Calculated properties

Crystal & Case & Theory & Remark & Result \\
\hline
m-Hf$_{0.5}$Zr$_{0.5}$O$_2$ (001) slab in vacuum (P21/c, 6 cation layers) & ordering: alternating Hf/Zr planes, surface substitution: O → NH, 2 per face per cell, cell area: 27 Å² & r2SCAN+rVV10 & not checked against measurements & mean bond length of N bound to 4 cations (inside the film) 2.12 Å; mean Bader charge of N bound to 4 cations (inside the film) -1.67 e \\
slab model of the antipolar orthorhombic Pbca ZrO$_2$ (100) surface (free-standing, 6 cation layers) & indexed with a = 10.1 Å, b = 5.3 Å, c = 5.1 Å, 2 × (O → NH) per 27 Å² on each surface & r2SCAN+rVV10 & not checked against measurements & mean bond length of N bound to 4 cations (inside the film) 2.11 Å; mean Bader charge of N bound to 4 cations (inside the film) -1.64 e \\
m-HfO$_2$ (111) slab in vacuum (P21/c, 5 cation layers) & 49 Å² surface cell, each side modified by 1 × (−3 O, +2 N) & r2SCAN+rVV10 & not checked against measurements & mean d(M–N_4c) at the surface 2.13 Å; avg. Bader charge of surface N (CN = 4) -1.70 e; mean d(M–O_2c) at the surface 2.05 Å; avg. Bader charge of surface O (CN = 2) -1.32 e; mean d(M–O_3c) at the surface 2.17 Å; avg. Bader charge of surface O (CN = 3) -1.34 e \\
unsupported (0001) nanosheet of 3 cation layers taken from the wurtzite polymorph of AlN (P6_3mc) & adsorption of OH⁻ at the positive polar face and H⁺ at the opposite face, each at an areal density of 3 per 33 Å², 2×2 cell & r2SCAN+rVV10 & not checked against measurements & average bond length d$_{avg}$ of N coordinated to 4 metal atoms at the surface with positive polarization charge 1.90 Å; average Bader charge of 4-fold coordinated N on the positive polar surface -2.37 e; mean bond distance to the cations for 3-coordinate NH on the positively polarised face 2.01 Å; mean Bader charge on NH bonded to 3 cations at the positive polar face -1.57 e; mean bond distance to the cations for 2-coordinate NH$_2$ on the positively polarised face 2.02 Å; mean Bader charge on NH$_2$ bonded to 2 cations at the positive polar face -0.82 e \\